Computed values

* thermal ALD of Ir on Ir(111) from Ir(EtCp)(cod), then (CH3)2NNH2, doses: 10 Pa for 2 s then 100 Pa for 10 s, with 5 s purges, cod: 1,5-cyclooctadiene: a mean-field microkinetic model on RPBE//rev-vdW-DF2 (worse than guessing on published processes) (remark: this model missed its lab check; the model has no sink for the precursor's carbon, so any that stays limits growth; no growth of Ir, with solid C favoured; that may be false, as this functional puts deposition too far uphill) net Ir growth per cycle (100 °C) 0.00 atoms/nm², net Ir growth per cycle (200 °C) 0.00 atoms/nm²